In5 Li1 Rh6 in Immm; r²SCAN; theoretical band gap 0.00 eV
CuMnS2 in Pna21, (010) surface; r²SCAN; work function Φ 5.85 eV